[r²SCAN-D4/SMD//B3LYP-D4 with 12 explicit outer waters] aqueous half-reaction [Sn(H2PO4)(OH)3(H2O)2] + 2 H⁺ + 2 e⁻ ⇌ [Sn(HPO4)(H2O)3] + 2 H2O, ligand, in any protonation state: phosphate (remark: the method's mean absolute error on like measurements is 0.30 V): standard electrode potential vs SHE = 0.11 V
[HSE06 on r²SCAN+rVV10 geometries] monoclinic (P21/c) HfO2, clamped to the polar phase's (001) plane at +3% biaxial strain, in its own lowest orientation (remark: not checked against measurements): energy of the highest filled state with respect to the polar Pca2_1 film's, with the anions as the alignment reference = 0.06 eV, CBM position referenced to the CBM of the polar Pca21 film, using anion alignment = -0.42 eV
[rev-vdW-DF2//r²SCAN+rVV10] 2×1 reconstruction of the clean Si(001) surface, reaction SnH4(g) → SnH3* + H* (dissociative adsorption) at neighbouring atoms of two dimers in one row (bare Si and bare Si), in-plane supercell area 2.36 nm² (remark: not checked against measurements; a state with two lone dangling bonds may have a lower, spin-polarized form): overall reaction energy, from the separated reactants to the product = -2.05 eV
[HSE06 hybrid DFT] polar o-ZrO₂ co-doped on the cation sublattice with Mg (3.12%) and Ta (6.25%), stress-free, one Zr₂₉Ta₂MgO₆₄ SQS, monodomain, 1 = long axis, 3 = polarization direction with fluorite as the nonpolar reference (remark: not checked against measurements): piezoelectric strain coefficient d33 = -1.7 pm/V, piezoelectric strain coefficient d31 = -5.5 pm/V, piezoelectric strain coefficient d32 = -2.3 pm/V, piezoelectric strain coefficient d15 = -4.7 pm/V, piezoelectric strain coefficient d24 = 7.3 pm/V, clamped-film piezoelectric coefficient d33,f along c = -3.74 pm/V
[r²SCAN+rVV10] tetragonal polymorph of Hf₀.₅Zr₀.₅O₂ (P42/nmc), +2% biaxial strain relative to the polar phase's (101) plane, lowest-energy orientation for this phase, one Hf₁₆Zr₁₆O₆₄ SQS cell (remark: this method missed its lab check; the tetragonal cell is distorted, and is tetragonal only on average): mean static k value at fixed strain = 35.7, out-of-plane static permittivity at fixed strain, fourfold axis about 45° from the film normal = 30.3, lowest principal static dielectric constant at constant strain = 18.5, intermediate principal clamped static permittivity ε^S = 43.0, largest principal static relative permittivity ε^S = 45.7
[HSE06 on r²SCAN+rVV10 geometries] Ga-doped antipolar orthorhombic Pbca Hf₀.₅Zr₀.₅O₂ with 6.25% Ga on the cation sites and 1.56% charge-compensating O vacancies on the O sites, -1% biaxial strain relative to the polar phase's (001) plane, lowest-energy orientation for this phase, one Hf₁₅Zr₁₅Ga₂O₆₃ SQS cell (remark: not checked against measurements): calculated bandgap energy (counting any defect levels) = 5.30 eV
[ωB97X-D3(BJ)] gaseous Nb(NtBu)Br⁺, doublet, cation of: bromo(tert-butylimido)niobium: q_Hirshfeld(Nb) = 1.00 e, net Hirshfeld charge on the t-butylimido ligand = 0.04 e, q_Hirshfeld(Br) = -0.04 e, Hirshfeld Nα − Nβ for the Nb atom = 1.03, tert-butylimido Hirshfeld spin population = -0.05, Hirshfeld Nα − Nβ for the Br atom = 0.02
[DD-PBE0] self-trapped-hole peroxide center with net charge +2 in amorphous Ga-Zn mixed oxide ([Ga]:[Zn] = 1:2), within a few Å of an O atom contributing to the VBM, initially fourfold coordinated by Zn (1.89, 1.94, 1.96, 1.97 Å) (remark: a learned potential made the glass; not checked against measurements, and a related check on crystals missed; one site in one model): transition level ε(0/+2) measured down from the CBM = 2.98 eV, transition level ε(0/+2) measured from the VBM = 1.00 eV
[DFT-LDA] perovskite-phase SrTiO₃, (110) epilayer with -1% biaxial strain, sp. gr. C2/m, pseudocubic a ≤ b (remark: not checked against measurements): cell parameter a = 3.851 Å, b-axis length = 3.853 Å, length of lattice vector c = 3.815 Å, formula unit volume Vfu = 56.59 Å^3, ⟨B–X–B⟩ angle (B = octahedral cation, X = bridging anion) = 169.3 degrees, largest absolute difference between a cell angle and 90° = 1.1 degrees
[PBEsol + Boltzmann transport with a constant relaxation time] Mg₂Au (#62), r²SCAN geometry, b < a < c setting (remark: the same calculation in r2SCAN missed its lab check on Hall coefficients for a constant mean free path; a component's sign depends on the scattering that is assumed): weak-field ordinary Hall coefficient at 295 K with the magnetic field along the a axis = 0.292 ×10⁻¹⁰ m³/C, ordinary RH (B ∥ b, B → 0, 295 K) = 0.391 ×10⁻¹⁰ m³/C, normal Hall coefficient at 295 K in a weak magnetic field parallel to c (negative for n-type conduction) = 1.16 ×10⁻¹⁰ m³/C, ordinary Hall coefficient R0 in the weak-field limit at 295 K, averaged over directions (negative for electron-like carriers) = 0.613 ×10⁻¹⁰ m³/C
[optB88-vdW on rev-vdW-DF2 geometries] (2×1) phase of H on Ge(100) with all dimers doubly occupied (one H per dimer atom), ordered monolayer of the alkene C20H40 (Ge-H* + R-CH=CH2 → Ge-CH2CH2R*, R = octadecyl), coverage 3.13 molecules nm⁻², 1 per surface cell (remark: this kind of calculation missed its lab check; such changes were mostly too negative): work function shift ΔΦ on coating (vacuum-level step, excluding band bending) = -0.69 eV
[rev-vdW-DF2] Mo₂N(001) slab (β phase, Mo/N termination) with Mo(NH₃)(CO)₂ adsorbed (remark: the surface itself rearranges): minimum bond length from adsorbed-species molybdenum to surface nitrogen = 1.93 Å, minimum Mo-Mo bond length between adsorbate and surface = 2.50 Å, minimum bond length from adsorbed-species carbon to surface molybdenum = 2.08 Å, minimum bond length from adsorbed-species oxygen to surface molybdenum = 2.20 Å, Mo–C bond length in the adsorbate = 2.04 Å, C–O bond length in the adsorbate = 1.34 Å
[r2SCAN meta-GGA] L12 Al₃Sc, Si at the Sc position (remark: not checked against measurements): V_rel = -1.2 Å^3, slope of the defect formation energy versus biaxial strain in the (001) plane (tensile positive) = 11 meV/%, slope of defect formation energy vs. axial tensile strain, uniaxial stress in the [100] direction = 5 meV/%
[r²SCAN+rVV10] one Sb atom on free-standing monolayer h-BN with a four-atom hole (one N and its three neighbours) whose 6 rim atoms each carry one H (remark: this method missed its lab check): adsorption energy at the most stable site, relative to the isolated atom (positive = bound) = 0.23 eV, saddle-point energy for permeation relative to the free atom = 2.31 eV, energy relative to bulk Sb at its deepest site = 2.56 eV, transition-state energy of through-layer migration, bulk antimony as reference = 5.10 eV, lowest-energy-site energy with respect to an adatom on the pristine monolayer = -0.07 eV, energy difference between the penetration transition state and an adatom on the pristine sheet, positive if the transition state is higher = 2.47 eV
[r²SCAN+rVV10] fluorinated rutile SnO2(110), with 9.3 F per nm², reaction Sn(acac)2* + F* + Sn(acac)2(g) → Sn(acac)3* + SnF(acac)(g) at a top Sn atom (originally bonded to 5 O and 1 F), 1.29 nm² cell (remark: not checked against measurements; a state may be metastable; crowded by its periodic images; sensitive to the slab's thickness): energy change on ligand uptake = 0.62 eV
[ωB97M-V/C-PCM//B3LYP-D4] the aqueous oxidation of the Ga-P bond of GaCl2(H2O)-PH2 (a cluster model of GaP) by H2O2, 3 further explicit waters, etchant at 1 mol/L, multistep oxidation (remark: this method missed its lab check; probably too high, as this functional overestimates saddles with a long O-O bond; includes the metal's uptake of water; the metal may hold too few waters): Gibbs energy of the first transition state relative to the separated reactants (P-O forms, O-O breaks and H transfer, 25 °C) = 99.1 kJ/mol
[r2SCAN meta-GGA] ordered Hf₀.₅Zr₀.₅O₂ (#7), Si–Si complex (Si_Hf–Si_Hf), polar orthorhombic phase, Hf and Zr in alternate (001) planes, charge 0, atom: Si with 5 O at 1.70 to 1.87 Å, part of the defect: QTAIM atomic charge of Si in the ground state = 3.18 e
[HSE06 on r²SCAN geometries] Ga₂O₃ in the amorphous phase, Ga atom (bonded to 4 O; to 5 O without the defect; 3.86 Å from the defect) at interstitial H (charge -1; as H on metal; nearest metals Ga at 1.6 Å, Ga at 2.5 Å, Ga at 2.6 Å, Ga at 2.8 Å and Ga at 3.7 Å) (remark: such values missed their lab check; a learned potential made the glass; usually not the lowest form at this charge; includes a lasting rearrangement of the glass): NQCC C_Q for Ga-71 = 10.1 MHz
[r²SCAN+rVV10] antiparallel bilayer HfS₂ with AbC AcB stacking, compressed along the stacking direction at 2 GPa, stacking written bottom first, anions in caps (remark: not checked against measurements): valence band maximum at the Γ point with respect to the top-surface vacuum level = -6.674 eV, fraction of the VBM state localized on layer 1 from the bottom = 62 %, fraction of the VBM state localized on layer 2 from the bottom = 38 %, M-valley conduction band edge Ec relative to the vacuum level on the upper side = -5.113 eV, layer-projected weight of the conduction band minimum (CBM) on layer 1 from the bottom = 32 %, layer-projected weight of the conduction band minimum (CBM) on layer 2 from the bottom = 68 %
[RPBE on rescaled rev-vdW-DF2 geometries] Ni in place of one Al atom 4.4 Å below the Al/Ir-terminated IrAl(110) surface (remark: the same calculation in rev-vdW-DF2 missed its lab check on pure metals): energy of substituting an atom from ferromagnetic solid nickel for aluminum, with the removed atom going to solid aluminum = 2.27 eV
[rev-vdW-DF2] CCHCHCHCC adsorbed on Ir(211) (remark: this method missed its lab check): formation energy relative to CH₄(g) and H₂(g) = 5.71 eV
[ωB97M-V//ωB97X-D3(BJ)] gaseous SO, name: sulfur monoxide: ground state multiplicity M = 3
[r²SCAN+rVV10] Al-doped polar orthorhombic Hf₀.₅Zr₀.₅O₂ (Pca2₁) with Al on 6.25% of cation sites and charge-compensating vacancies on 1.56% of O sites, 0% biaxial strain relative to the polar phase's (001) plane, lowest-energy orientation for this phase, one Hf₁₅Zr₁₅Al₂O₆₃ SQS cell (remark: not checked against measurements): shortest pseudocubic lattice parameter = 5.019 Å, intermediate-length cell edge in the pseudocubic setting = 5.052 Å, largest of the three pseudocubic cell lengths = 5.240 Å
[LAK on r²SCAN geometries] InGaZnO₄ (amorphous, low density, 5.24 g/cm³), O atom (bonded to 1 In and 2 Ga; 2.85 Å from the defect) at an O vacancy holding two H (charge +2; as one H on metal and a hydroxyl; the missing O was bonded to 2 Ga and 2 Zn; nearest metals Ga at 1.8 Å, Ga at 1.9 Å, Zn at 2.6 Å, Zn at 3.4 Å and Zn at 3.6 Å) (remark: such values missed their lab check; a learned potential made the glass; includes a lasting rearrangement of the glass): oxygen-17 quadrupolar coupling C_Q = 5.19 MHz